Simulation summary

Na3CrPu2Se6 (C2/m) / r2SCAN shifted to the HSE06 gap / refractive index along the b axis at 589 nm 2.17 / refractive index (589 nm, nearly ⊥ ab plane) 2.46 / refractive index n at 9° from [100] (λ = 589 nm) 3.18
C₃₆H₂₈CuN₂O₂ (P1̄) / r2SCAN+rVV10 / total magnetic moment per atom 0.01 μB per atom
Pt₂SbTe₂ (P6₃/mmc) / r2SCAN+rVV10 / 400–700 nm absorption cross section per volume of a sphere in water in the small-particle limit 14 μm²/μm³ / 700–1350 nm absorption cross section per volume of a sphere in water in the small-particle limit 4.6 μm²/μm³
Ba₂AgZn₃Ga₄ (P4̄m2) / r²SCAN / reflectance at 450 nm 53 % / reflectance at 550 nm 53 % / reflectance at 633 nm 60 % / reflectance at 650 nm 61 %
Ca₆Co(CN₂)₂N₃ (P2₁2₁2) / r²SCAN / energy above hull (E_hull) 0.0 meV/atom / cohesive energy 5.09 eV per atom / ρ_calc 2.98 g/cc
Mg₃Pt₂Ge₃ (Cmcm) / r²SCAN / cell volume per atom 17.8 A^3/atom
Sr₂CaPd₄Ge₃ (P4̄m2) / r²SCAN / shear modulus 25.9 GPa / Young's modulus 69.9 GPa / Poisson's ratio (μ) 0.35 / ρ_calc 6.76 g/cc / bulk modulus under hydrostatic loading 77.1 GPa / universal anisotropy index (5G_V/G_R + K_V/K_R − 6) 0.10
Rb₂TlMn₂F₇ (I4/mmm) / r2SCAN+U / Rb-site V_zz -1.70 ×10²¹ V/m² / EFG asymmetry parameter η at the Rb site 0.00 / magnitude of the Rb quadrupole coupling constant 5.48 MHz / highest Rb NQR frequency 2.74 MHz / Tl-site V_zz 0.67 ×10²¹ V/m² / EFG asymmetry parameter η at the Tl site 0.00
CaUI₆ (C2/c) / r2SCAN+rVV10 / U atomic magnetic moment μ(U) 2.08 Bohr magnetons
SrAl₂SiS₆ (C2/c) / r2SCAN+rVV10 / enthalpy of formation -1.34 eV per atom
BaMgSn3 (I4mm) / r²SCAN / Im ε_inter at ħω = 0.5 eV 25 / Im ε_inter at ħω = 0.75 eV 25 / Im ε_inter at ħω = 1 eV 14 / Im ε_inter at ħω = 1.25 eV 12 / Im ε_inter at ħω = 1.5 eV 17 / Im ε_inter at ħω = 2 eV 17
LuBe₁₃ (Fm3̄c) / r²SCAN / compression modulus 115 GPa
Li₂ZrGeS₄ (P2/m) / r2SCAN shifted to the HSE06 gap / n(589 nm) for E ⊥ bc 2.84 / refractive index along the b axis at 589 nm 3.87 / real part of the refractive index for E ∥ c at 589 nm 4.79
Ag₈Ga₂Al (C2/m) / r²SCAN / reflectance at 450 nm 68 % / reflectance at 550 nm 74 % / reflectance at 633 nm 76 % / reflectance at 650 nm 77 %
Sc₃Ga₂ (I4/mcm) / r²SCAN / 400–700 nm absorption cross section per volume of a sphere in water in the small-particle limit 18 μm²/μm³ / 700–1350 nm absorption cross section per volume of a sphere in water in the small-particle limit 4.6 μm²/μm³
Sc6As3P2Se (C2/m) / r²SCAN / colour parameter L* 69 / CIE a* -1 / yellowness (b*) 2 / C* 2
C13H14N2O2 (P-1) / HSE / theoretical VBM–CBM gap 4.40 eV
CH₃NH₃C₄H₅O₆ (P1) / r2SCAN+rVV10 / 2p orbital population per C atom (occupied states) 2.4 / C 2p-band center vs. VBM (occupied states) -5.54 eV / 1s orbital population per H atom (occupied states) 0.5 / H 1s-band center vs. VBM (occupied states) -5.83 eV / 2p orbital population per O atom (occupied states) 4.7 / O 2p-band center vs. VBM (occupied states) -3.49 eV
Sc₄SnC₂Bi (P6̄m2) / r²SCAN / magnitude of the Bi quadrupole coupling constant 818 MHz / highest Bi NQR frequency 136 MHz
MnFePtAl (F4̄3m) / r²SCAN / density of states at the Fermi level 0.38 per eV per atom
Sc₁₂Cu₅In (Immm) / r²SCAN / reflectance at 450 nm 47 % / reflectance at 550 nm 53 % / reflectance at 633 nm 58 % / reflectance at 650 nm 59 %
SrNiO₃ (strontium nickelate) (P6₃mc) / r2SCAN+U / electron effective mass for density of states calculations 6.3 m0 / conduction band effective density of states N_c at room temperature 4e+20 per cm³ / energy separation between the two lowest conduction bands 0.00 eV / m_h* 1.9 m0 / hole density-of-states effective mass 1.9 m0 / effective density of states in the valence band at room temperature 6.7e+19 per cm³
C₂H₂BNF₄ (P2₁) / r2SCAN+rVV10 shifted to the HSE06 gap / direct absorption edge (α = 1 μm⁻¹) 8.05 eV / theoretical energy difference ΔE (absorption onset minus band gap) 0.12 eV / direct absorption edge (α = 10 μm⁻¹) 8.45 eV / absorption coefficient at 589 nm from direct transitions 0.00 per μm / photovoltaic efficiency limit of a 0.5 μm film from direct optical transitions 0.0 %
PtIrTe₄ (P2/m) / r2SCAN+rVV10 / 5d orbital population per Pt atom (occupied states) 8.9 / centroid of the occupied Pt 5d PDOS (E_F = 0) -3.94 eV / 5d orbital population per Ir atom (occupied states) 8.1 / centroid of the occupied Ir 5d PDOS (E_F = 0) -2.82 eV / 5s orbital population per Te atom (occupied states) 1.9 / centroid of the occupied Te 5s PDOS (E_F = 0) -11.66 eV
Ti₃MnAl₂ (Cmmm) / r²SCAN / shortest Ti–Mn distance 2.59 Å / shortest Ti–Al distance 2.66 Å
BaSrAs2 (P-62m) / HSE / theoretical direct gap E_g^dir 1.20 eV / theoretical band gap with SOC 0.58 eV
CaPtZn (P6₃/mmc) / r²SCAN / enthalpy of formation -0.80 eV per atom
Li₃DyP₂ (P3̄m1) / r²SCAN / shortest Li–P distance 2.46 Å / Li–Li nearest-neighbor distance 2.56 Å / shortest Dy–P distance 2.89 Å
C₂H₈I₃NSn (Pna2₁), 119Sn Mössbauer parameters / r2SCAN+rVV10 / Sn Mössbauer isomer shift with respect to CaSnO₃ or SnO₂ 3.86 mm/s / ΔE_Q(Sn) 0.26 mm/s / Sn-site V_zz -3.16 ×10²¹ V/m² / EFG asymmetry parameter η at the Sn site 0.06
Y₆Bi₃As₂Te (C2/m) / r2SCAN+rVV10 / compression modulus 69 GPa
LaAsSe (I4/mmm) / r2SCAN+rVV10 / bandwidth of hyperbolic dispersion 1.72 eV / interband ε_2 averaged over 800–2500 nm 6.5
Y₈ZnC₄ (C2/m) / r²SCAN / theoretical VBM–CBM gap 0.00 eV